formula, space group, case, functional, result
trigonal ordered ZnS₀.₅Se₀.₅, P3m1, biaxially strained by +3% in the (0001) plane, GGA-PBEsol, lattice constant a 3.997 Å; lattice constant c 6.249 Å
monoclinic ordered GeSe₀.₂₅S₀.₇₅, Cm, "In substituting for Ge (In_Ge) (site 1 of 3), on 1 of 16 sublattice sites", GGA-PBE, lattice constant a 11.21 Å; lattice constant b 7.704 Å; lattice constant c 4.098 Å; mean distance from the doped site to its 6 nearest neighbours 2.889 Å; change in volume per atom 1.346 %
orthorhombic Hf₃Si₃P₈, Imm2, "Ta substituting for Hf (Ta_Hf) (site 1 of 2), on 1 of 6 sublattice sites", DFT-LDA, lattice constant a 7.094 Å; lattice constant b 7.444 Å; lattice constant c 9.907 Å; mean distance from the doped site to its 6 nearest neighbours 2.497 Å; change in volume per atom -1.651 %
MgSnN2, P3m1, "O substituting for N (next to 1 Mg and 3 Sn), 5.56% O", GGA-PBEsol, lattice constant a 3.438 Å; lattice constant c 5.528 Å; mean distance from the doped site to its 4 nearest neighbours 2.189 Å; change in volume per atom 0.810 %